Calculated properties

We ran r2SCAN meta-GGA on lithium metagermanate (Cmc21) and found that its lowest eigenvalue of the piezoelectric strain tensor d_3jk (field along polar axis 3) is -5.7 pC/N, its k²_max (thickness-shear mode) is 11.4 %, its maximum effective transverse piezoelectric coefficient e31,f is 0.74 C/m² and its (e31,f²/ε)_max is 7.4 GPa.